* FeCo3 (space group #194): AM05 total magnetic moment per atom 1.84 μ_B/atom
* O1-NiO2 (space group P-3m1), +1.6% uniaxial strain along [1-100], other dimensions held: MGGAC (remark: doubtful) hole effective mass (harmonic mean over directions) 2.028 m_e
* VPtS3Se (space group #156), non-spin-polarized: DFT (LDA) theoretical band gap 0.00 eV
* Sn5Hg2Se3Te4 (space group #44): PET-OMAD-S (machine-learned potential) mean atomic volume 27.9 Å3/atom
* Pb2Cd3SeTe4 (space group #71): DFT (PBEsol) near-Fermi-level density of states (DOS, window half-width ≈ 0.2 eV) 0.242 states/eV per atom
* C30H15IN9 (space group #1), at 2 GPa: vdW-DF2 (remark: doubtful: the cell isn't fully relaxed) total magnetic moment per atom 0.02 μ_B/atom
* HfN (space group #216): GW (G0W0 from PBE) (remark: doubtful) mean Fermi velocity ⟨vF⟩ 7.925 10⁵ m/s
* Cd2Zn2SSe3 (space group #156): WC mean atomic volume 24.3 Å3/atom
* TiSnPtSe6 (space group P312), at 6 GPa: PBEsol+DMFT largest local d moment surviving at long times in the paramagnet 0.127 μB, highest instantaneous on-site magnetic moment of the d electrons 1.437 μB, m*/m_band 1.108
* C6H4Br2O2Se (space group #7), at 2 GPa: HSE06+D3(BJ) theoretical lowest direct bandgap 3.995 eV
* ScGa2AlN4 (space group Pm), +4.5% shear strain between [100] and [010]: r2SCAN0 theoretical lowest direct bandgap 4.917 eV
* RhSBr (space group #156): BEEF-vdW theoretical lowest direct bandgap 1.401 eV
* Mg3Pt2Sn2 (space group R-3m): PET-OMat-S (machine-learned potential) (remark: without LO-TO splitting) highest-frequency Γ mode without LO–TO splitting 302 1/cm
* PbHgSe2 (space group #156): PBE0 theoretical lowest direct bandgap 1.720 eV
* NiAg5 (space group #65): PBEsol+DMFT largest local d moment surviving at long times in the paramagnet 0.446 μB, highest instantaneous on-site magnetic moment of the d electrons 0.992 μB, m*/m_band 2.006
* MoAl5 (space group #155): MACE-MPA-0 (machine-learned potential) elastic tensor component C44 75.09 GPa, Poisson's ratio νH in the Hill approximation 0.271, aggregate compressional wave velocity VP 7.605 km/s, polycrystalline transverse sound velocity 4.264 km/s, Debye temperature derived from elastic moduli 571.2 K
* AgGaSe2O8 (space group #12), under uniaxial strain of +3.6% in the [001] direction: MACE-MPA-0 (machine-learned potential) E_strain 2.135 meV/atom, tension-positive uniaxial stress 1.247 GPa
* Ti3MoCo2Si2Ge (space group #6): DFT (PBEsol) near-Fermi-level density of states (DOS, window half-width ≈ 0.4 eV) 0.573 states/eV per atom
* Ni3Pt2Ga (space group Cmmm): DFT (PBEsol) mean atomic volume 12.5 Å3/atom
* Cs2RhI5 (space group #123): SCAN+rVV10 (remark: doubtful) near-Fermi-level density of states (DOS, window half-width ≈ 0.2 eV) 0.978 states/eV per atom
* VW3O8 (space group Pmmn): DFT (LDA) (remark: doubtful: it includes the strain energy of another functional's geometry) energy difference ΔE with respect to the Immm ordered configuration -19.36 meV/atom
* YSeCl (space group #59): vdW-DF-C09 mean atomic volume 27.6 Å3/atom
* CdSnAsP (space group #40), C2 site ordering, fraction of unlike pairs = 58%: DFT (PBEsol) E_form -0.06 eV per atom
* BaHSeBr (space group P63mc): DFT (PBEsol) minimum optical phonon frequency ω_min at the Γ point (imaginary modes negative) 34.49 1/cm